Calculated properties

- NaInSn (F-43m, no. 216): r2SCAN meta-GGA density ρ 5.01 g/cm^3, cohesive energy per atom 2.49 eV per atom, Fermi-level density of states 0.04 per eV per atom
- GaSi2As (I-42d, no. 122): HSE06 hybrid DFT enthalpy of formation 0.01 eV per atom
- MnV3O6 (P1, no. 1): r2SCAN+U density ρ 4.88 g/cm^3, energy above the convex hull of competing phases 33 meV per atom
- vacancy-ordered double perovskite cesium tellurium bromide (Fm-3m, no. 225): GGA-PBE total magnetic moment per atom 0.00 μB per atom
- KTa2O4Cl2F (I4/mmm): r2SCAN+rVV10 shear modulus 38.1 GPa, tensile modulus 93.3 GPa
- TaCCl (Pmmn, no. 59): r2SCAN+rVV10 density ρ 6.92 g/cm^3, cohesive energy per atom 6.58 eV per atom, Fermi-level density of states 0.001 per eV per atom
- Ru9Zn7Sb8 (Fm-3m, no. 225): r2SCAN meta-GGA enthalpy of formation -0.22 eV per atom
- Mn2CrO6 (C2/m, no. 12): r2SCAN+rVV10 total magnetic moment per atom 0.22 μB per atom
- MgMoO4 (F-43m): G0W0@r2SCAN calculated direct–fundamental quasiparticle gap difference (G₀W₀, electron–hole interaction neglected) 0.15 eV
- NbSe2F2 (C2/m, no. 12): vdW-DF-cx calculated smallest direct bandgap minus fundamental bandgap of an isolated layer 0.08 eV, monolayer ionization potential 5.17 eV, vacuum level difference across the freestanding monolayer 0.00 eV, calculated E_g(monolayer) − E_g(bulk) 0.39 eV, net sheet magnetisation of a free-standing layer 0 μB per nm²
- CsBiP2O7 (Cm, no. 8): r2SCAN meta-GGA mean atomic volume 17.8 Å^3/atom
- K2MnPdI6 (P2_1/c, no. 14): r2SCAN+rVV10 mean atomic volume 35.7 Å^3/atom
- LuNiP (F-43m, no. 216): r2SCAN meta-GGA total magnetic moment per atom 0.00 μB per atom
- Ra3N2(CN2)2 (C2/m): r2SCAN meta-GGA enthalpy of formation -0.76 eV per atom
- PbSb2O6-type SrSb2O6 (P-31m): PBEsol, Reuss's bound at 300 K bulk modulus in the Reuss approximation at 300 K calculated with the PBEsol functional 83 GPa
- LiRaF3 (P6_3/mmc, no. 194): r2SCAN0 calculated band gap 10.88 eV